Compound; Space group; Case; Theory; Remark; Result
TaSi2; P6222; Mn migration by the vacancy mechanism, on Ta's site, paired with a vacancy of Ta, rich limits set by the pure elements or spontaneous vacancies, ignoring other compounds; optB86b-vdW on r2SCAN geometries; "the same calculation in r2SCAN missed its lab check; an upper bound; a lower path may be missing; diffusion in real samples may be far faster"; "Ta-rich activation energy for diffusion via equilibrium vacancies 8.42 eV; Si-rich activation energy for diffusion via equilibrium vacancies 7.06 eV"
cubic Cu; Fm-3m; vacancy-mediated W diffusion, Cu-site substitutional–vacancy pair, vacancy also on the Cu site; DFT-r2SCAN; this method missed its lab check on differences between solutes; "activation energy for diffusion including vacancy formation, thermal equilibrium vacancies 2.26 eV; Ea for diffusion at constant cv 1.10 eV"